Simulation summary

compound & symmetry & system & observed & theory & remark & result \\
\hline
β-ferrous selenide & P4/nmm, #129 & scheme: MBD-FI, parts: layers & - & HSE06+MBD-FI (on r2SCAN+rVV10's structures) & - & interlayer binding energy (HSE06+MBD-FI) 17.14 meV/Å^2 \\
Mn$_{13}$Al$_{4}$Ge$_{2}$Sb$_{2}$O$_{28}$ & C2/m, #12 & - & - & r2SCAN+U & - & volumetric mass density 4.74 g/cm³; energy above the lowest-energy combination of other phases -20 meV/atom \\
ScTi$_{2}$Pb & Cmcm, #63 & - & - & DFT (r2SCAN) & - & crystal elongation from the Wulff construction 1; degree of flatness of the equilibrium particle shape 1.87; proportion of the equilibrium particle surface occupied by the dominant facet type 43 %; mean surface energy of the equilibrium morphology 1.22 J/m²; formation energy E$_{f}$ of 5 nm NPs -0.106 eV/atom; particle sphericity from the Wulff construction 0.86 \\
V$_{6}$Ni$_{16}$Si$_{7}$ G-phase & - & - & - & DFT (r2SCAN) & - & minimum swap energy ΔE$_{swap}$ over pairs of unlike atoms 1.54 eV \\
spinel nickel orthogermanate & - & - & - & a learned potential, at 300 K with vibrations, on a structure that the potential relaxed and DFT didn't & - & MLIP atomic volume at 300 K with phonon contributions 9.91 A^3/atom \\
BaGeMoO$_{6}$ & Fddd, #70 & - & - & hybrid DFT (HSE06) & - & volume per atom 16.3 A^3/atom \\
RbZr$_{5}$S$_{8}$ & C2/m, #12 & - & - & DFT (r2SCAN) & the magnetic order is undecided & net magnetic moment μ 0.00 Bohr magnetons per atom \\
Ag$_{2}$HgSe$_{2}$ & C2/m, #12 & - & - & optB86b-vdW & - & net magnetic moment μ 0.00 Bohr magnetons per atom \\
Al$_{2}$MoO$_{6}$ & P4$_{2}$/mnm, #136 & - & - & hybrid DFT (HSE06) & - & theoretical minimum direct band gap 2.21 eV \\
Rb$_{2}$AgHg$_{2}$Cl$_{8}$ & C2/m, #12 & - & - & hybrid DFT (HSE06) & - & theoretical minimum direct band gap 1.69 eV \\
Fe$_{3}$GaGe$_{2}$ & P6/mmm, #191 & (11$\bar{2}$1) surface plane & - & DFT (r2SCAN) & - & work function 4.45 eV \\
rock salt zirconium mononitride & Fm$\bar{3}$m, #225 & - & formation enthalpy = -87 kcal/mol (298 K) & r2SCANh & - & ΔH$_{f}$ -1.94 eV/atom \\